DFT results

Ge8SSe6Te (P1), neutral Te interstitial, 32-atom cell, from the pure elements by optB88-vdW (remark: doubtful: it includes the strain energy of another functional's geometry) -> E_f 3.71 eV
SrCrO4 (I41/a) by DFT (r2SCAN) -> effective mass of electrons 2.15 m0
SnPdSe₂, (112̄0) slab, approximately 8 Å thick, indexed in the ordered unit cell, with Fe on the outermost Sn sites by DFT (PBEsol) -> mean NN distance 2.402 Å, out-of-plane distance between the outermost atoms 7.255 Å, substituent–host NN distance in the slab 2.321 Å
Sr3Al2O6 (I4/mmm) by MACE-MPA-0 (machine-learned potential) -> frequency of the lowest Γ-point optical mode (negative values denote imaginary frequencies) 97.39 cm-1
InPd₂Yb₂ (P4/mbm, no. 127) by HSEsol -> D(E) averaged from about 0.4 eV below to about 0.4 eV above E_F 0.373 states/eV per atom
VOF₂ (Pnn2, no. 34) by LDA+U -> largest on-site spin moment 1.032 Bohr magnetons
Pt₂MnZr (I4̄m2, no. 119), (100) slab, 5.9 Å slab by PET-OMat-S (machine-learned potential) -> surface energy γ 1.94 J m⁻²
Hf₄Se (I4̄2d, no. 122), (100) slab, 4.1 Å slab by hybrid DFT (HSE06) -> WF 3.08 eV
AlBi₂ScO₆ (P2₁/c, no. 14), Si_Bi defect, substituted fraction x = 1/8 by hybrid DFT (HSE06) -> calculated max. energy gap near E_F 1.948 eV, calculated E_gap (HOMO-LUMO) 1.510 eV, total magnetic moment per cell 1 Bohr magnetons
AlAu (I4/mcm, no. 140) by hybrid DFT (HSE06) -> D(E) averaged from about 0.2 eV below to about 0.2 eV above E_F 0.263 states/eV per atom
TiBaO₃ (C2/c, no. 15), (001) slab, 11.9 Å slab by DFT (LDA) -> electron affinity (EA) 1.44 eV; vs experiment: TiBaO3 (phase not stated): electron affinity = 3.82 eV (conduction band minimum relative to vacuum)
Zn₃MgS₃Te (P3m1, no. 156), Te_S⁰ defect (site 3 of 6), 48 atoms/cell by DFT (r2SCAN) -> average outward breathing displacement of the defect's nearest neighbours 0.235 Å, largest atomic shift in the host crystal 0.316 Å
orthorhombic CoSe₂ (Pnnm, no. 58), (010) slab, 11.4 Å slab by DFT (r2SCAN) -> WF 5.26 eV
Ga₂PdMn (P4/mmm, no. 123) by PET-OMat-S (machine-learned potential) -> compression modulus 127 GPa
CrWN2 (Cm), In substituting for Cr, 1 in 8 by MACE-MPA-0 (machine-learned potential) -> energy of substitution 2.87 eV
Ga₅In₃N₄As₄ (P3m1, no. 156) by SevenNet-0 (machine-learned potential) -> Hill-averaged shear modulus G_H 9.43 GPa, isotropic Young's modulus in the Voigt–Reuss–Hill (VRH) scheme 26.78 GPa, elastic stiffness coefficient c11 64.03 GPa, elastic stiffness coefficient c12 51.26 GPa, elastic stiffness coefficient c13 47.92 GPa, elastic stiffness coefficient c33 80.39 GPa
SnTi₅ (Cmmm, no. 65), (100) slab, 6.0 Å slab by DFT (PBEsol) -> surface energy γ 1.85 J m⁻²
Al₂Se₅ (C2/m, no. 12), free-standing 2D crystal, 4 monolayers by r2SCAN+D3(BJ) -> m_h* (harmonic average over directions) 0.660 m0
Sn5Te6 (C2/m) by DFT (r2SCAN) -> volume per atom 33.0 Å3/atom
palmierite-type Nb₂Ba₃O₈, H_O defect (2-fold site), substituted fraction x = 1/16 by r2SCAN+D3(BJ)-ATM -> total magnetic moment per cell 1 Bohr magnetons, largest on-site spin moment 0.266 Bohr magnetons
GaInSe₂ (P3m1, no. 156), free-standing 2D crystal, 1 layer thick by r2SCAN+D3(BJ) (remark: doubtful) -> electron affinity (EA) 4.04 eV
Mn3Au4 (I4/mmm) by PET-OMat-S (machine-learned potential) (remark: not the ground state) -> elastic stiffness coefficient c44 58.81 GPa, VRH Poisson's ratio 0.389
CsRbLi2Se2 (P4mm) by DFT (r2SCAN) -> a-axis lattice constant 4.643 Å, unit-cell parameter c 7.808 Å
ZnCdTe₂ (Cm, no. 8), Al_Zn defect (site 3 of 4), substituted fraction x = 1/12 by DFT (PBEsol) (remark: doubtful: the cell, or its vacuum, may be too small for this result) -> calculated max. energy gap near E_F 0.415 eV
CaSrSe₄ (P4/nbm, no. 125) by hybrid DFT (HSE06) -> calculated bandgap energy 1.42 eV
AlGaSrS₄ (P4/nbm, no. 125), (100) slab, 11.0 Å slab by DFT (r2SCAN) -> calculated bandgap energy 3.30 eV
NiIn2Te4 (I-4), Fe substituting for Ni, 1 in 5 by PBEsol+DMFT -> maximum long-time d-shell magnetic moment in the paramagnetic phase 3.168 Bohr magnetons, largest instantaneous d-shell magnetic moment 3.248 Bohr magnetons
TaMo₂TiSi₄ (Pmm2, no. 25), W_Mo defect (next to 2 Mo, 6 Si and 4 Ta), substituted fraction x = 1/8 by rev-vdW-DF2 -> D(E) averaged from about 0.4 eV below to about 0.4 eV above E_F 0.498 states/eV per atom
W₃NbS₆Se₂ (P6̄m2, no. 187) by r2SCAN+rVV10 -> D(E) averaged from about 0.4 eV below to about 0.4 eV above E_F 0.213 states/eV per atom
NiFe₄Mn₂ (R3̄m, no. 166) by DFT (PBEsol) -> elastic stiffness coefficient c33 614.7 GPa, elastic stiffness coefficient c44 137.8 GPa, VRH Poisson's ratio 0.273, polycrystalline longitudinal sound velocity 7.480 km s⁻¹, transverse wave speed c_T in a polycrystalline solid 4.180 km s⁻¹, Debye temperature (elastic) 641.7 K
L12 Co₃V, Pt_Co defect, substituted fraction x = 1/24 by hybrid DFT (HSE06) -> energy of substitution -0.94 eV
SnInHf₄ (P4/mcc, no. 124) by DFT (r2SCAN) -> D(E) averaged from about 0.4 eV below to about 0.4 eV above E_F 0.699 states/eV per atom